Computed values

Task: estimate the r2SCAN+rVV10 with HSE06 band edges result for CuGaS₂(101) with an AlInN₂(100) [wurtzite (11-20)] overlayer.
Answer: valence band discontinuity ΔE_v (positive if higher in AlInN₂) -1.33 eV and conduction band discontinuity ΔE_c (positive if higher in AlInN₂) -1.00 eV

Q: What does r2SCAN+rVV10 with HSE06 band edges give for RbO(011) with a BaMg₂As₂(0001) overlayer?
A: The valence band discontinuity ΔE_v (positive if higher in BaMg₂As₂) is 1.10 eV and the conduction band discontinuity ΔE_c (positive if higher in BaMg₂As₂) is -0.824 eV.

Task: estimate the r2SCAN+rVV10 with HSE06 band edges result for P21/m ZrSe3(101) on I-42m Cu2CdSiTe4(103).
Answer: valence band discontinuity ΔE_v (positive if higher in ZrSe₃) -0.370 eV and conduction band discontinuity ΔE_c (positive if higher in ZrSe₃) -0.563 eV

Q: What does r2SCAN+rVV10 with HSE06 band edges give for Pm-3m K3OI(110) on P63mc AlN(11-20)?
A: The valence band discontinuity ΔE_v (positive if higher in K₃OI) is 3.69 eV and the conduction band discontinuity ΔE_c (positive if higher in K₃OI) is 0.400 eV.

Q: What does r2SCAN+rVV10 with HSE06 band edges give for SnO(001) with a BeTe(110) overlayer?
A: The valence band discontinuity ΔE_v (positive if higher in BeTe) is -0.139 eV and the conduction band discontinuity ΔE_c (positive if higher in BeTe) is 2.00 eV.

Q: What does r2SCAN+rVV10 with HSE06 band edges give for AlInP₂(100) [zincblende (110)] with a LaOF(100) overlayer?
A: The valence band discontinuity ΔE_v (positive if higher in LaOF) is -2.82 eV and the conduction band discontinuity ΔE_c (positive if higher in LaOF) is 1.39 eV.

Q: What does r2SCAN+rVV10 with HSE06 band edges give for Ba₄Ta₂O₉(0001) with a Cu₂O(111) overlayer?
A: The valence band discontinuity ΔE_v (positive if higher in Cu₂O) is 1.83 eV and the conduction band discontinuity ΔE_c (positive if higher in Cu₂O) is -1.82 eV.

Q: What does r2SCAN+rVV10 with HSE06 band edges give for orthorhombic BaTiO₃(100) with an Ag₂SO₄(111) overlayer, fit 2?
A: The valence band discontinuity ΔE_v (positive if higher in Ag₂SO₄) is 0.883 eV and the conduction band discontinuity ΔE_c (positive if higher in Ag₂SO₄) is 0.531 eV.